Calculated properties

| Formula | Space group | Functional | ⟨d⟩ from the Nb site to its 6 NNs [Å] |
|---|---|---|---|
| Mg₂NbO₃ | #12 | r2SCAN | 2.245 |
| ZrNbSe₄ | #10 | rVV10 | 2.656 |
| BiNbO₄ | #8 | r2SCAN | 2.013 |
| ZrNbSe₂Te₂ | #10 | rVV10 | 2.794 |